First-principles data

hydroxylated monoclinic HfO₂(001), with 7.6 bridging OH per nm², reaction O-TaCl4* + H2O → O-TaCl3(OH)* + HCl (co-reactant's ligand exchange; following O-H* + TaCl5 → O-TaCl4* + HCl; the grafted Ta is bonded to two O of the surface), slab area 1.06 nm² per cell by HSE06-D3(BJ)//r²SCAN+rVV10 (remark: r2SCAN+rVV10 missed its lab check on barriers; a higher saddle may lie on the way; the barrier may be largely the molecule's release from another site) => activation barrier (from the adsorbed state) 1.17 eV, transition-state energy (relative to the separated reactants) 0.03 eV, reverse barrier (from an intermediate) 0.42 eV
β-Si₃N₄(0001) terminated with 6.0 NH₂ and 6.0 NH groups per nm², reaction N-Zr(NEtMe)3* + N2H4 → N-Zr(NEtMe)2(NHNH2)* + HNEtMe (co-reactant's ligand exchange; following N-H* + Zr(NEtMe)4 → N-Zr(NEtMe)3* + HNEtMe; the grafted Zr is bonded to one NH and one NH2 of the surface), slab area 1.50 nm² per cell by transition-state theory on HSE06-D3(BJ)//r²SCAN+rVV10 (remark: r2SCAN+rVV10 missed its lab check on barriers) => log10 of the rate constant of crossing the barrier in s⁻¹ (from the adsorbed state, 100 °C) -2.7, log10 of the rate constant of crossing the barrier in s⁻¹ (from the adsorbed state, 200 °C) 0.6, log10 of the rate constant of crossing the barrier in s⁻¹ (from the adsorbed state, 300 °C) 2.8, log10 of the rate constant of crossing the barrier in s⁻¹ (from the adsorbed state, 400 °C) 4.3
amorphous Ga₂O₃, Ga atom (bonded to 4 O at 1.81 to 1.89 Å), quenched sample no. 6, free of defects by r2SCAN meta-GGA (remark: such values missed their lab check; a learned potential made the glass) => quadrupole coupling C_Q of ⁷¹Ga -18.9 MHz, field-gradient asymmetry η 0.04
YAG (Y₃Al₅O₁₂), point defect Re_Y by r2SCAN meta-GGA (remark: this charge state isn't settled) => Bader charge of the Re atom (defect charge +1) 2.14 e, Bader charge of the Re atom (defect charge 0) 1.71 e
t-HfO₂ (P42/nmc) with 12.5% Y on cation sites, compensating O vacancies on 3.12% of O sites, and the dopants clustered on neighbouring sites, σ = 0, Hf₂₈Y₄O₆₂ supercell by DFT-LDA (remark: the same calculation in r2SCAN+rVV10 missed its lab check) => energy relative to the polar Pca21 phase -13.8 meV per formula unit
RhF₆(ads) on Si-precovered Rh(111) with an Si areal density of 9.9 × 10^14 cm⁻², cell cross-section 1.01 nm^2 by r²SCAN+rVV10//rev-vdW-DF2 (remark: the same calculation in rev-vdW-DF2 missed its lab check on clean surfaces; an adsorbed state may be short-lived; it may split as it lands; the slab's lower magnetic state isn't used) => adsorption energy (negative if bound) -8.41 eV
bare RuAl(110), ordered monolayer of the alcohol C18H38O (R-OH → RO* + ½ H2, R = octadecyl), 5.32 molecules per nm², 2 per cell by BEEF-vdW on rev-vdW-DF2 geometries (remark: not checked against measurements; r2SCAN+rVV10's magnetism here may be an artefact) => reaction energy per molecule (from the uncoated surface and the gas, negative if favourable) -1.70 eV, work function of the uncoated surface 4.91 eV
perovskite BaTiO₃ with 2 Gd substituting for Ba and 1 Ba vacancy per 8 formula units, most stable configuration found, fully relaxed (zero stress), space group P4mm, a ≤ b ≤ c in pseudocubic setting, single domain, clamped, 0 K by r²SCAN+rVV10 with PBEsol's Born charges and ε∞ (remark: this method missed its lab check; functionals give different forms of the perovskite cell; the cell is polar, so this may be a frozen ferroelectric's response) => permittivity between fields of ±1 MV/cm (along b) 58.9, polarization induced by 1 MV/cm (along b) 5.12 μC/cm², energy density stored at 1 MV/cm (along b) 2.54 J/cm³
rhombohedral perovskite LaAlO₃, N_O-V_O, ground-state structure at each charge state q by HSE06 hybrid DFT (remark: rough, as the host's stress is far from linear; not checked against measurements) => pressure coefficient of the transition level's height above the valence band (0/-1) 1 meV/GPa, pressure coefficient of the transition level's depth below the conduction band (0/-1) -10 meV/GPa
In-Ga-Zn oxide (amorphous, 2:3:1 metal atomic ratio), O atom (bonded to 2 In and 1 Ga; 2.98 Å from the defect) at interstitial H (charge -1; as a hydroxyl; nearest metals In at 2.6 Å, In at 2.7 Å, In at 2.7 Å, In at 2.8 Å and In at 2.9 Å) by HSE06 on r²SCAN geometries (remark: such values missed their lab check; a learned potential made the glass; it may ionize in a larger cell; metals trap two of the electrons, and in HSE06 such forms are almost never as stable as charge +1; includes a lasting rearrangement of the glass) => quadrupole coupling C_Q of ¹⁷O 4.54 MHz
a regular Si-O bond near the interface of nitrided SiO2 on Si(001), 0.9 Å into the amorphous SiO2 from interface 1, total charge 0, reaction: among the atoms of Si-O + H2O, a step that breaks O-H and forms Si-O and O-H by RPBE (remark: one path at one site in one model; the reactants have a lower arrangement; not checked against measurements) => reaction energy (final less initial state) 1.63 eV
In-Ga-Zn oxide (amorphous, 1:2:1 metal atomic ratio), O atom (bonded to 1 In and 2 Ga; 2.73 Å from the defect) at an O vacancy holding two H (charge +2; as one H on metal and a hydroxyl; the missing O was bonded to 2 In, 1 Ga and 1 Zn; nearest metals Zn at 2.0 Å, In at 2.2 Å, In at 2.3 Å, Ga at 2.5 Å and In at 3.4 Å) by LAK on r²SCAN geometries (remark: such values missed their lab check; a learned potential made the glass) => quadrupole coupling C_Q of ¹⁷O 5.38 MHz
bare (111)-oriented iridium surface, surface Ir atom (bonded to 9 Ir, and to O of the adsorbate; 0.1 Å above the adsorbate-free surface's top heavy atom; one of 3 alike) beside the adsorbed product of the step OH* → O* + H* (earlier: OH is adsorbed alone), 0.98 nm⁻² coverage by r²SCAN+rVV10 (remark: the product may have lower forms) => shortest bond length Ir-Ir 2.68 Å, longest bond length Ir-Ir 2.77 Å, bond length Ir-O (to the adsorbate) 2.04 Å
Ni₂Si (Pnma, No. 62), helium interstitial migration, along the [010] axis of maximum diffusivity by r²SCAN + harmonic transition-state theory (remark: not checked against measurements; an unconverged hop may be higher; most of the impurity would be trapped at vacancies, so a measured diffusivity would be lower) => log10 of the diffusivity in m²/s (100 °C) -11.1, log10 of the diffusivity in m²/s (400 °C) -8.8, log10 of the diffusivity in m²/s (800 °C) -7.7, activation energy of diffusion (Arrhenius slope at 400 °C) 0.39 eV, log10 of the diffusion prefactor D0 in m²/s (400 °C) -5.9
bare GaN(101̄0) surface, S atom (in F3S; bonded to 3 F, and to N of the surface) of reacted SF6 (split into F3S (on N), F (on N) and 2 × F (on Ga)), 1.01 nm⁻² coverage by PBEsol ΔSCF on r²SCAN+rVV10 geometries (remark: not checked against measurements; other products may be lower; less sure, as electrons probably drifted into a level that the hole pulls down) => core-level S 2p3/2 binding-energy shift (relative to S bonded to 6 F in gaseous SF6) -6.80 eV
SiH3SiH2SiH2 adsorbed on Si-terminated IrSi(011) (axes b < a < c) precovered with 4.4 PF3 per nm², cell cross-section 1.57 nm^2 by rev-vdW-DF2 (remark: this method missed its lab check on clean surfaces) => formation energy (against SiH4(g) and H2(g)) -0.65 eV
amorphous InGaZnO₄, In atom (bonded to 4 O and 1 H; to 5 O without the defect; 1.98 Å from the defect) at an O vacancy holding one H (charge -1; as H on metal; the missing O was bonded to 1 In, 1 Ga and 1 Zn; nearest metals Ga at 1.7 Å, Zn at 1.7 Å, In at 2.4 Å, Ga at 2.6 Å and In at 2.9 Å) by LAK on r²SCAN geometries (remark: such values missed their lab check, which had only other elements; a learned potential made the glass; it may ionize in a larger cell; metals trap two of the electrons, and in HSE06 such forms are almost never as stable as charge +1) => quadrupole coupling C_Q of ¹¹⁵In -259 MHz
solid Cr(C5H4Me)2, molecular crystal, space group P21/c, Z = 4 in the primitive cell by rev-vdW-DF2 (remark: this method missed its lab check on differences between like compounds; probably too high, as the crystal has no thermal expansion or disorder) => sublimation entropy at 298 K and 1 bar 203 J/(mol K)
polar orthorhombic (Pca21) Hf0.5Zr0.5O2 with Ba on 6.25% of the cation sites and W on 6.25% of the cation sites, stress-free, one quasi-random Hf14Zr14Ba2W2O64 cell by HSE06 hybrid DFT (remark: not checked against measurements) => lattice constant a 5.343 Å, lattice constant b 5.105 Å, lattice constant c 5.132 Å
one F atom on free-standing graphene with a Stone-Wales defect by HSE06-D3(BJ) on r²SCAN+rVV10 geometries (remark: barely checked against measurements) => binding energy (at its deepest site, against the free atom, positive if bound) 2.27 eV, energy relative to ½ F2 (at its deepest site) -1.52 eV, energy relative to an adatom on the pristine sheet (at its deepest site) -1.03 eV
Ni(CH₂CHCH₂)₂(ads) on (Ni,Si)-terminated NiSi(111) (Si precoverage = 2.6 atoms/nm²), cell cross-section 1.16 nm^2 by rev-vdW-DF2 (remark: this method missed its lab check on clean surfaces) => adsorption energy (negative if bound) -1.78 eV, change in adsorption energy from the clean surface (positive if weaker) 1.42 eV
zinc-blende-type ZnS alloyed with Ca at a cation fraction of 4.17%, fully relaxed Zn₄₆Ca₂S₄₈ supercell, one special quasi-random structure by r²SCAN+rVV10 (remark: not checked against measurements) => energy relative to the wurtzite phase -3.0 meV per formula unit
Si(111) with every top Si atom bearing a single Cl, etch step (*Si)2SiCl2 + F(g) → (*Si)SiCl2F + *Si• (F• breaking the Si-Si back bond; once the site has reacted with 1 Cl2), 1.15 nm^2 surface supercell by HSE06-D3(BJ)//r²SCAN+rVV10 (remark: not checked against measurements; an adsorbed atom starts beneath the surface; includes the strain of a crowded layer) => reaction energy (from the separated reactants to the product, at the best site found) -4.50 eV
interstitial hydrogen near the interfaces of SiO₂ with the two polar faces of 4H-SiC (model 3), interface 2, 4H-SiC(0001̄) (C face) against a-SiO₂, site 2.0 Å into the SiO₂, nearest neighbours 1 C for charge +1 and 1 C for charge -1 by HSE06 hybrid DFT (remark: one site in one model; its rebonding leaves an atom further out short of a bond; the H stays a proton, with its electrons on the stack's own atoms) => net spin moment (charge state 0) 1 μB, length of the H atom's shortest bond, to O (charge state 0) 0.961 Å, intrinsic atomic orbital (IAO) charge of the H atom (charge state 0) 0.41 e, largest Hirshfeld spin of one atom, on C (charge state 0) 0.60 μB
HfZrO4 (Pc), Ta on Hf's site, polar orthorhombic phase, Hf and Zr in alternate (001) planes, charge 0, spin 1/2, about C1 symmetry, nucleus: Ta with 7 O at 2.03 to 2.27 Å, part of the defect and with the most spin by HSE06 hybrid DFT (remark: transition-metal guests' couplings missed their lab check; much of the isotropic part may be the PAW potential's error; the PAW potential made test molecules' isotropic parts too large; the orbital term is left out, and may be large; the isotropic part lacks core polarization; in a test radical the isotropic part was over 25% off the all-electron value) => isotropic ¹⁸¹Ta hyperfine coupling a -467 MHz
In-Ga-Zn oxide (amorphous, 10:1:1 metal atomic ratio), O atom (neighbours Ga at 2.03 Å (which has 5 O), In at 2.07 Å (4 O), In at 2.10 Å (5 O), In at 2.29 Å (6 O); 3.58 Å from the defect) at an O vacancy holding one H (charge 0; as H on metal; the missing O was bonded to 4 In; nearest metals In at 1.9 Å, In at 2.0 Å, In at 2.5 Å, In at 2.9 Å and In at 4.1 Å) by HSE06 on r²SCAN geometries (remark: a learned potential made the glass; it may ionize in a larger cell; this form is never the stable one in HSE06) => net s spin on the atom (in its PAW sphere) 0.004 electrons, net p spin on the atom (in its PAW sphere) 0.041 electrons
N substituting for O near the a-Al₂O₃/a-InGaZn₄O₇ interface, interface 1, depth 1.0 Å into a-InGaZn₄O₇, CN(Al) = 1, CN(Ga) = 2, CN(Zn) = 1 by TASK (remark: one site in one model; a metastable level in HSE06; the glass itself may hold the carrier; the same calculation in HSE06 missed its lab check) => transition level above valence band of amorphous InGaZn4O7 (0/-1) 0.40 eV
atomic F adsorbed on Si-terminated NbSi2(10-12) precovered with 16.3 F per nm², 1.53 nm² cell by r²SCAN+rVV10//rev-vdW-DF2 (remark: the same calculation in rev-vdW-DF2 missed its lab check on clean surfaces; the surface itself rearranges; the layer rearranges into a higher form than its reference, and a lower one may exist; the layer has a lower arrangement that the search missed; may include a further rebuilding of the surface) => adsorption energy (negative if bound) -4.78 eV, change in adsorption energy from the clean surface (positive if weaker) 0.30 eV
amorphous indium-gallium oxide (1:2 In:Ga), O atom (bonded to 2 In and 2 Ga at 1.85 to 2.40 Å), quenched sample no. 8, free of defects by r2SCAN meta-GGA (remark: such values missed their lab check; a learned potential made the glass; the sign means little, as η is near 1) => quadrupole coupling C_Q of ¹⁷O -4.18 MHz, field-gradient asymmetry η 0.99
octafluorocyclobutane adsorbed on fluorinated bixbyite Y2O3(111), with 3.1 bridging F per nm², coverage 0.52 × 10¹⁴ cm⁻², molecular state by r²SCAN+rVV10 => net Bader charge on the adsorbate -0.05 e, vacuum level shift on adsorption -0.11 eV
In-Ga-Zn oxide (amorphous, 1:4:1 metal atomic ratio), O atom (bonded to 3 In at 2.03 to 2.14 Å), quenched sample no. 6, free of defects by HSE06 on r²SCAN geometries (remark: such values missed their lab check; a learned potential made the glass) => quadrupole coupling C_Q of ¹⁷O 5.65 MHz
gaseous NbF4(OtBu), name: (tert-butoxo)tetrafluoroniobium by ωB97X-D3(BJ) => shortest Nb-F distance (center to ligand) 1.863 Å, longest Nb-F distance (center to ligand) 1.887 Å, Nb-O distance 1.806 Å, smallest F-Nb-F angle 86 degrees, largest F-Nb-F angle 163 degrees, smallest F-Nb-O angle 97 degrees